## RhTlRb$_{2}$Cl$_{6}$ (No. 225)
r2SCAN+rVV10 results
E above hull: 29 meV per atom
cohesive energy E$_{c}$: 3.32 eV per atom
D$_{calc}$: 4.00 g cm⁻³
DFT+SOC formation energy: -1.532 eV per atom